| crystal | space group | theory | result |
|---|---|---|---|
| ordered Li₃Rh₂Pt₄Ge₁.₅Si₁.₅ | P4/mmm, no. 123 | r2SCAN+rVV10 | formation energy -0.73 eV/atom |
| CaAl₂O₄ (11-20) surface | P6₃, no. 173 | r²SCAN | γ_surf 1.57 J m-2 |
| Na₂Ti₄O₉ | P-3c1, no. 165 | r2SCAN+rVV10 | V/N 10.8 Å³ per atom |
| KPt₃Ga₄ (103) surface | P4/mmm, no. 123 | r²SCAN | γ_surf 0.75 J m-2 |